Computed values

r²SCAN+rVV10 gives a single Ru adatom on Ru(0001) under 1.5% of biaxial tension a distance to the nearest Ru atom (at the easiest hop's saddle) of 2.37 Å, a height above the clean surface's outermost atom (at the easiest hop's saddle) of 1.82 Å, a Bader charge (at the easiest hop's saddle) of 0.01 e and a magnitude of its Hirshfeld spin moment (at the easiest hop's saddle) of 1.88 μB.